Calculated properties

optB88-vdW//rev-vdW-DF2 predicts that HI on Mo(110) (remark: the same calculation in rev-vdW-DF2 missed its lab check; some starts fell apart, so it may be short-lived) has an adsorption energy (negative if bound) of -0.89 eV.
DFT (r2SCAN) gives an In atom (bonded to 5 O at 2.06 to 2.41 Å) in amorphous In-Ga-Zn oxide (In:Ga:Zn = 4:2:3) (defect-free, quenched sample 6) (remark: such values missed their lab check, which had only other elements; a learned potential made the glass) a quadrupole coupling C_Q of ¹¹⁵In of 157 MHz and a field-gradient asymmetry η of 0.64.
ωB97X-D3(BJ) predicts that gaseous Si(NMe2)(OEt)⁺ (doublet, cation of: (dimethylamido)(ethoxo)silicon) has a Hirshfeld charge on the Si atom of 0.67 e, a Hirshfeld charge on the dimethylamido ligand of 0.22 e, a Hirshfeld charge on the ethoxo ligand of 0.11 e, a Hirshfeld spin population on the Si atom of 0.74, a Hirshfeld spin population on the dimethylamido ligand of 0.11 and a Hirshfeld spin population on the ethoxo ligand of 0.15.
RPBE//rev-vdW-DF2 gives the reaction IrO(MeCp)* → IrO* + (MeCp)* on Ir(111) (remark: this method puts whole depositions too far uphill) a reaction energy (each species adsorbed separately) of -0.63 eV.
PBE0-D3(BJ)//ωB97X-D3(BJ) predicts that the gas-phase ion-pair formation e⁻ + CHCl → CCl⁺ + H⁻ + e⁻ (remark: not checked against measurements; a ground state's spin is unsure) has a thermochemical threshold energy at 0 K of 11.71 eV.
TASK gives InCd3 [Pm-3m] (remark: not checked against measurements; the lattice has imaginary phonons at 295 K in one or more functionals) a product ρλ of resistivity and mean free path (constant mean free path) of 8.59 ×10⁻¹⁶ Ω m².
B3LYP-D4/C-PCM predicts that the first transition state in the aqueous cleavage of the Si-O bond of Si(CH3)2(OH)-OSiH3 (a cluster model of a low-k organosilicate) by water (3 further explicit waters, in pure water, associative path; at this point: Si-O forms and 2 H transfers) has a Si-O distance (bond to the leaving group) of 1.831 Å, a magnitude of the imaginary frequency of 718 cm-1, a Si-O distance (forming bond) of 1.874 Å and an angle between the forming bond and the bond to the leaving group of 174 degrees.
ωB97X-D3(BJ) predicts that gaseous VF3 (name: vanadium trifluoride) has a harmonic wavenumber (mode 1 of 6 in ascending order) of 117 cm-1, a harmonic wavenumber (mode 2 of 6 in ascending order) of 146 cm-1, a harmonic wavenumber (mode 3 of 6 in ascending order) of 190 cm-1, a harmonic wavenumber (mode 4 of 6 in ascending order) of 675 cm-1, a harmonic wavenumber (mode 5 of 6 in ascending order) of 679 cm-1 and a harmonic wavenumber (mode 6 of 6 in ascending order) of 786 cm-1.